Calculated properties

At the HSE06 level, monoclinic Cs2UO2Cl4 [C2/m] ((001) in-plane biaxial strain of +1.5%) (remark: doubtful) shows a CBM effective mass of 7.86 m₀.